r2SCAN meta-GGA gives trigonal Y₂ZrN₃ (P3̄m1, #164) (under 16 GPa) a V/N of 12.7 Å³ per atom. r2SCAN meta-GGA gives monoclinic HfSn₂GeO₈ (C2/m, #12) a V/N of 11.5 Å³ per atom. r2SCAN meta-GGA predicts that LaLuO3 (Pnma) (-1% uniaxial strain along [100]) (remark: without LO-TO splitting) has a top zone-centre optical mode of 640 1/cm. r2SCAN meta-GGA predicts that tetragonal Ir₂PdGa₃ (P4/mmm, #123) has a V/N of 14.1 Å³ per atom.